DFT results

Compound & Space group & System & Theory & Remark & Result \\
\hline
non-crystalline InGaZnO$_4$ & - & O atom (bonded to 1 In and 2 Ga at 1.85 to 2.06 Å), pristine structure from quench run 4 & HSE06 on r²SCAN geometries & such values missed their lab check; a learned potential made the glass & quadrupole coupling C_Q of ¹⁷O 2.95 MHz \\
Ge(111), with one F on each top Ge atom & - & etch step (*Ge)3GeF + HF(g) → (*Ge)2GeF2 + *GeH (HF breaking the Ge-Ge back bond), 1.25 nm² cell & rev-vdW-DF2//r²SCAN+rVV10 & r2SCAN+rVV10 missed its lab check on barriers & activation barrier (from the adsorbed state) 1.81 eV; reverse barrier 0.94 eV; overall barrier (largest rise from any state to a later one) 1.81 eV \\
4H-SiC & No. 186 & N$_\text{i}$ defect, 4H polytype, neutral, 1 unpaired electron, averaged over directions & PBEsol (partly with r²SCAN force constants) + T-matrix and Boltzmann transport & the same calculation in r2SCAN missed its lab check; leaves out scattering by the defect's spin or reorientation; from a small supercell, whose images affect the defect strongly & threshold defect concentration (lowering the lattice thermal conductivity at 300 K by 10%) 4e+18 cm⁻³; threshold defect concentration (lowering the lattice thermal conductivity at 300 K by 50%) 7.7e+19 cm⁻³ \\
Zr-doped polar orthorhombic HfO$_2$ (Pca2₁) with Zr on 50% of cation sites & - & fully relaxed, one Hf$_{16}$Zr$_{16}$O$_{64}$ special quasirandom structure (SQS), single-domain, x_1 along the long axis and x_3 along P, with P referenced to fluorite & r²SCAN & not checked against measurements & elastic constant C44 92 GPa; elastic constant C55 89 GPa; elastic constant C66 130 GPa \\
bare ruthenium(0001) & - & WCl5 adsorbed, supercell area of 1.01 nm² & RPBE//r²SCAN+rVV10 & not checked against measurements & molecular adsorption energy (negative if bound) -2.46 eV \\
a-SiO$_2$ (4.1 OH/nm²) & - & reaction O-H* + Ru(dmbd)(CO)3 → O-Ru(CO)3(dmbd·H)* (Ru(dmbd)(CO)3 = tricarbonyl(2,3-dimethylbutadiene)ruthenium) at a full inhibitor layer of (dimethylamino)trimethylsilane (bound by SiMe3(NMe2) + H* → SiC3H9* + C2H7N; 2.8 per nm²), less one molecule per cell,, 1.45 nm² supercell, gas pressure 10 Pa & transition-state theory on HSE06-D3(BJ)//r²SCAN+rVV10 & not checked against measurements; one patch of a glass that a learned potential made; the product can fall back, so it assumes a further step that takes 1 s; the slab has a lower form; with estimated vibrations & log10 of the net rate per site in s⁻¹, ignoring competing reactions (150 °C) -22.8; log10 of the net rate per site in s⁻¹, ignoring competing reactions (250 °C) -21.4; log10 of the net rate per site in s⁻¹, ignoring competing reactions (350 °C) -20.6 \\
amorphous HfO2 with 6.7 OH per nm² & - & reaction O-[C3H9Si]* + HfCl4 → O-HfCl3* + [C3H9Si]Cl at a full inhibitor layer of (dimethylamino)trimethylsilane (bound by SiMe3(NMe2) + H* → SiC3H9* + C2H7N; 2.5 per nm²), less one molecule per cell,, 1.19 nm² cell & rev-vdW-DF2//r²SCAN+rVV10 & not checked against measurements; one patch of a glass that a learned potential made & transition-state energy (relative to the separated reactants) 0.10 eV; activation barrier (from the adsorbed state) 2.16 eV; reaction energy (from the separated reactants to the adsorbed products) -1.01 eV; reaction energy (from the separated reactants to the separated products) -0.39 eV \\
substitutional Si at a site 3.8 Å below the Ir(100) surface & - & - & rev-vdW-DF2 & the real surface reconstructs, unlike this one & height of Si above the clean surface's top atoms -3.81 Å; displacement of Si from the lattice site 0.04 Å; distance from Si to the nearest Ir 2.68 Å; Bader charge of Si 0.86 e; largest displacement of a host atom 0.03 Å \\
In-Ga-O in the amorphous phase (In:Ga at. ratio 2:1) & - & O atom (bonded to 3 In and 1 Ga at 1.87 to 2.64 Å), pristine structure from quench run 2 & r²SCAN with semicore states & such values missed their lab check; a learned potential made the glass & quadrupole coupling C_Q of ¹⁷O 3.26 MHz \\
(CH$_3$)$_3$CNH_ads on molybdenum (321) & - & - & optB88-vdW//rev-vdW-DF2 & the same calculation in rev-vdW-DF2 missed its lab check & formation energy (against CH4(g), NH3(g) and H2(g)) 0.53 eV \\
a-Al$_2$O$_3$ (7.2 OH/nm²) & - & reaction [C2H5O]* + Hf(NMe2)4 → NMe2* + [C2H5O]Hf(NMe2)3 (Hf(NMe2)4 = tetrakis(dimethylamido)hafnium) at a full inhibitor layer of ethanol (bound by EtOH + OH* → C2H5O* + H2O; 5.4 per nm²), less one molecule per cell,, supercell area of 1.11 nm² & r²SCAN+rVV10 & not checked against measurements; one patch of a glass that a learned potential made; the slab has a lower form & reaction energy (from the separated reactants to the adsorbed products) -0.64 eV \\
TiN(111) with a full monolayer of O at the next-layer N lattice sites and 1/3 ML H bonded to O & - & tricarbonyl(cycloheptatriene)molybdenum adsorbed, supercell area of 0.93 nm² & RPBE//r²SCAN+rVV10 & not checked against measurements & molecular adsorption energy (negative if bound) 0.22 eV \\
zinc-blende GeSi & - & Fe$_\text{Ge}$ defect, ordered cell, neutral defect density 1e20 cm⁻³ & HSE06 (partly with r²SCAN force constants) + T-matrix and Boltzmann transport & the same calculation in r2SCAN missed its lab check; from a small supercell, whose images affect the defect strongly; the real, disordered material conducts heat much less well & lattice thermal conductivity at 300 K (free paths limited by boundaries to 20 nm) 9.23 W/(m K); lattice thermal conductivity at 300 K (free paths limited by boundaries to 100 nm) 22.2 W/(m K); lattice thermal conductivity at 300 K (free paths limited by boundaries to 1000 nm) 46.6 W/(m K) \\
Si(100)-(2×1), with one OH and one H on each dimer, and every OH on the same side of the row & - & bis(ethylcyclopentadienyl)ruthenium adsorbed on a full inhibitor layer of (dimethylamino)trimethylsilane (bound by SiMe3(NMe2) + H* → SiC3H9* + C2H7N; 3.4 per nm²), less one molecule per cell,, 1.18 nm² cell & r²SCAN+rVV10 & - & shortest distance from the molecule's H to an inhibitor's H 2.17 Å; height of the precursor's Ru above the undisturbed layer's top heavy atom 1.7 Å \\
one Hf atom on free-standing pristine monolayer 1H-NbS2 & - & - & rev-vdW-DF2 & not checked against measurements & barrier to pass through the sheet from where it lands 3.04 eV \\
S in place of one Si atom 3.1 Å below the Si-terminated C54-TiSi2(111) surface & - & axes a < b < c & rev-vdW-DF2 & the clean surface is partly reconstructed & height of S above the clean surface's top atoms -3.18 Å; displacement of S from the lattice site 0.07 Å; distance from S to the nearest Ti 2.44 Å; distance from S to the nearest Si 2.58 Å; Bader charge of S -1.08 e; largest displacement of a host atom 0.17 Å \\
the aqueous cleavage of the Si-Si bond of SiH2-SiH2 in the ring SiH2(SiH2)3 (a cluster model of amorphous silicon) by F⁻ & - & 3 further explicit waters, etchant at 1 mol/L, associative path & LC-ωPBE-D3(BJ)/SMD//B3LYP-D4 & this method missed its lab check; the change with temperature is unreliable & log10 of the Eyring rate per bond in s⁻¹ (80 °C, 1 mol/L of etchant) 2.0 \\
gas-phase reaction SiHMe3 + H2O → SiHMe2(OH) + CH4 & - & - & transition-state theory on PBE0-D3(BJ) & not checked against measurements; the barrier from the reactants' complex may be much higher & log10 of the rate per molecule in s⁻¹ under 100 Pa of the co-reactant (200 °C) -17.5; log10 of the rate per molecule in s⁻¹ under 100 Pa of the co-reactant (300 °C) -14.0; log10 of the rate per molecule in s⁻¹ under 100 Pa of the co-reactant (400 °C) -11.5 \\
the gas-phase dissociation Al(iBu)2 → Al(iBu) + iBu & - & - & r²SCAN-D4//ωB97X-D3(BJ) & not checked against measurements & bond dissociation energy at 0 K 1.89 eV \\
In-Ga-Zn oxide (amorphous, 1:3:6 metal atomic ratio) & - & O atom (bonded to 3 Zn; 2.94 Å from the defect) at interstitial H (charge -1; as H on metal; nearest metals Zn at 1.6 Å, Ga at 2.4 Å, Zn at 2.8 Å, Zn at 2.9 Å and Zn at 3.0 Å) & r²SCAN & not checked against measurements; a learned potential made the glass; usually not the lowest form at this charge; without the cell's charged background, about 0.2 eV higher per unit of positive charge; with the core hole its sign may differ & initial-state O 1s binding-energy shift (relative to its element's mean in the defect-free film) -0.76 eV; initial-state O 1s binding-energy shift (relative to the same atom without the defect) -0.07 eV \\
planar-constrained hexagonal h-Ga$_{0.75}$Sc$_{0.25}$N with 4.17% of the cations replaced by La & - & fully relaxed, single Ga$_{34}$Sc$_{12}$La$_2$N$_{48}$ SQS & r²SCAN+rVV10 & - & effective coordination number of N 3.8; mean bond length of N 2.021 Å \\
an N vacancy near the interface of Si3N4 on the polar faces of GaN & - & 6.0 Å into the GaN from interface 2, the N face, (000-1), of GaN against Si3N4, at a site bonded to 4 Ga & HSE & one site in one model & net spin moment (charge state +2) 1 μB; shortest distance across the vacancy, Ga-Ga (charge state +2) 3.52 Å; largest Hirshfeld spin of one atom, on Ga (charge state +2) 0.14 μB \\
a-HfO$_2$-coated a-InGa$_3$Zn$_2$O$_8$ & - & O atom (bonded to 1 N at 1.49 Å, 1 Ga at 1.91 Å and 1 Zn at 2.19 Å; bonded to the added N; 6.0 Å into the amorphous InGa3Zn2O8 from the interface) at an O vacancy with added N (charge +1; 6.7 Å into the amorphous InGa3Zn2O8 from the interface) in a stack & HSE06 ΔSCF & atoms' shifts narrowly missed their lab check; one small model of the interface; includes a wider rearrangement of the stack & core-level O 1s binding-energy shift (relative to the same atom without the defect) 2.11 eV \\
β-Si$_3$N$_4$(0001) with 6.0 × 10¹⁴ cm⁻² OH and 6.0 × 10¹⁴ cm⁻² NH & - & reaction O-H* + HfCp(OMe)3 → O-Hf(OMe)3* + CpH (HfCp(OMe)3 = (cyclopentadienyl)trimethoxohafnium), 1.50 nm² supercell, gas pressure 10 Pa & transition-state theory on r²SCAN+rVV10 & this method missed its lab check on sticking probabilities; a higher saddle may lie on the way; the slab has a lower form; with estimated vibrations & log10 of the net rate per site in s⁻¹, ignoring competing reactions (150 °C) -2.5; log10 of the net rate per site in s⁻¹, ignoring competing reactions (250 °C) -3.0; log10 of the net rate per site in s⁻¹, ignoring competing reactions (350 °C) -3.3; log10 of the net rate per site in s⁻¹, ignoring competing reactions (450 °C) -3.5 \\